trigonal TaMoS₃Se (P3m1) by PET-OMat-S (machine-learned potential) (remark: doubtful: it includes the strain energy of another functional's geometry) -> formation energy from the elements -0.86 eV atom⁻¹
hexagonal WTaS₄ (P6̄m2) by GGA-PBEsol (remark: doubtful: it includes the strain energy of another functional's geometry) -> formation energy from the elements -1.03 eV atom⁻¹
trigonal Ta₃NbS₄Se₄ (P3m1) by SevenNet-0 (machine-learned potential) (remark: doubtful: it includes the strain energy of another functional's geometry) -> formation energy from the elements -0.91 eV atom⁻¹
orthorhombic WFe (Cmmm) by r²SCAN (remark: doubtful: it includes the strain energy of another functional's geometry) -> formation energy from the elements 0.20 eV atom⁻¹